AM05 predicts that Ru3Pd5Cr [Imm2, no. 44] (remark: doubtful: it includes the strain energy of another functional's geometry) has a mixing energy relative to CrRu8 and CrPd8 in the I4/mmm structure of 105.9 meV atom⁻¹.